Calculated properties

* SrIr2 [Fd-3m]: PBE calculated VBM–CBM gap 0.00 eV [expt.: band gap 0 eV (Laves, a metal, no gap)]
* TiNb2Mo5 [Cm], -0.8% (001) biaxial strain: MACE-MPA-0 (machine-learned potential) strain-induced change in total energy 2.508 meV per atom, avg. in-plane stress (+ = tension) -3.100 GPa
* TaWSe4 [C2/m], +2% uniaxial strain parallel to [001]: PBE+D3(BJ) volume 20.8 Å3/atom
* Mo2SSe3, sheet, +0.75% biaxial strain in its plane: rSCAN (remark: doubtful) hole conductivity effective mass (directional harmonic mean) 3.465 mₑ
* Sc2BiAlO6 [P-6m2]: PBEsol volume 12.8 Å3/atom
* Li2Bi [Fd-3m]: PET-OMat-S (machine-learned potential) enthalpy of formation -0.20 eV atom⁻¹
* CoTiF6 [Fm-3m], -4.5% (001) biaxial strain: r2SCAN (remark: not the ground state) volume 13.5 Å3/atom
* Sr2FeNiO6 [P4/mmm], [001]–[100] shear strain: +1.12%: PBE average nearest-neighbor distance ⟨dNN⟩ 2.058 angstrom, shortest Ni nearest-neighbour distance 1.927 angstrom, longest Ni–neighbour distance in the first coordination sphere 1.942 angstrom
* NdSn2Pb [P4/mmm]: LDA (remark: doubtful) average electron speed at the Fermi level 0.810 10⁵ m/s
* BaPbAl4Te8 [P422]: HSE06@PBE calculated VBM–CBM gap 2.11 eV
* Ga2AlN3 [P3m1], +0.8% (10-10) biaxial strain: PBEsol volume 11.2 Å3/atom
* ordered Cd0.5Zn0.5S [R3m], -2% (0001) biaxial strain: HSE06@PBE calculated VBM–CBM gap 2.22 eV
* HfZrO4 [C2/m], on the lattice of HfTiO4: PBE calculated direct band gap 4.525 eV
* ordered YSc0.5In0.5N2 [I-4m2]: PBEsol volume 13.3 Å3/atom
* Sr4FeMoO8 [Cmmm]: PBE+U net magnetization 0.29 μB per atom
* GeC (germanium carbide) [P3m1]: r2SCAN GH 162.9 GPa, E_VRH 380.0 GPa, elastic constant C11 429.6 GPa, elastic constant C12 89.53 GPa, elastic constant C13 49.81 GPa
* SnSi2Ge3 [P3m1], +1% uniaxial strain along [0001]: LDA lowest Γ-point phonon frequency excluding acoustic modes (imaginary reported as negative) 50.19 1/cm
* Ba2RuTaO6 [P4/mmm], biaxially strained by +3.6% in the (001) plane, cell otherwise fixed: LDA net magnetization 0.12 μB per atom
* InGaNAs [R3m]: PBE enthalpy of formation -0.07 eV atom⁻¹
* MgCd2Zn3Se6 [P31m]: PET-OMAD-S+D3(BJ) (machine-learned potential) volume 24.0 Å3/atom
* Ca3Au8 [Im-3m], at 1.5 GPa: SCAN average DOS within approximately ±0.4 eV of the Fermi level 0.384 states/eV per atom
* VSnS3Se [P3m1], +2.4% shear strain between [11-20] and [1-100]: PBE+D3(BJ) calculated VBM–CBM gap 0.00 eV
* ordered HgS0.4Se0.4Te0.2 [C222]: PET-OMat-S (machine-learned potential) speed of sound (shear waves, polycrystal) 1.412 km/s, θD from the mean sound velocity 151.3 K
* Sn4O5 [I4/m]: PBE mass density 6.138 g/cm^3, average nearest-neighbor distance ⟨dNN⟩ 2.221 angstrom, a-axis length 8.063 angstrom, unit-cell parameter c 4.618 angstrom, average nearest-neighbor distance at the 6-coordinate Sn site 2.453 angstrom